DFT results

Q: What does r2SCAN with spin–orbit coupling give for n-type conduction in indium bismuthide (InBi) (P4/nmm, no. 129) (remark: The undoped crystal's own electrons and holes change the coefficient by 10 μV/K or more up to 10²⁰ per cm³ at 300 K, up to 10²¹ at 600 K and up to 10²¹ at 900 K, and the second set's often at heavier doping and lower temperature too. Those values, of which some even have their sign reversed, hang on the overlap, and on giving electrons and holes the same relaxation time. r2SCAN can close a real gap. HSE06 gives these bands no gap)?
A: The Seebeck coefficient (1e+18 cm⁻³ doping, 600 K) is 40 μV K⁻¹, the Seebeck coefficient (1e+19 cm⁻³ doping, 600 K) is 39 μV K⁻¹, the Seebeck coefficient (1e+20 cm⁻³ doping, 600 K) is 28 μV K⁻¹ and the Seebeck coefficient (1e+21 cm⁻³ doping, 600 K) is -58 μV K⁻¹.

Task: estimate the r2SCAN result for C15 ZrCo2 (Fd-3m).
Answer: Zr RMS displacement per axis at 0 K 0.040 Å and Co RMS displacement per axis at 0 K 0.040 Å